Computed values

| Compound | Space group | Functional | vt (polycrystal) [km/s] | Elastic-constant Debye temperature TD [K] |
|---|---|---|---|---|
| Ni3Ru3CuMo | Pmm2 | r2SCAN | 2.910 | 418.4 |
| Al2Ga2BP5 | Cm | GFN1-xTB (tight binding) | 3.670 | 450.3 |